First-principles data

DFT-PBEsol run on Ba6 Ca2 Sr1 Zn3 (No. 35), +1.5% (001) biaxial strain finished: lowest zone-center optical phonon frequency (negative if imaginary) = 35.94 cm⁻¹
r2SCAN+SOC run on Pb2SiGe3 (Cm), at 2 GPa finished: electronic DOS in a window of about ±0.2 eV centered on the Fermi energy = 0.068 states/eV per atom